Simulation summary

r2SCAN+rVV10 gives the band of the bend of OH bonded to Si (mixed with the Si-O stretch of OH bonded to Si; motion of the slab's own bonds; the lower in wavenumber of 2 such; 4 modes per cell) at the reacting site after the step O-H* + MoOCl4 → O-MoOCl3* + HCl on SiO₂(101) (α-cristobalite, 4.9 single silanols/nm²) (cell covering 1.6 square nanometres) (remark: such values missed their lab check in r2SCAN+rVV10; the product may have lower forms) a ν̃_harm of the band's lowest-wavenumber component of 865 cm⁻¹, a harmonic frequency ω of the band's highest-frequency mode of 906 cm⁻¹, a harmonic IR band position for out-of-plane polarization of 902 cm⁻¹ and a harmonic frequency for in-plane polarization of 881 cm⁻¹.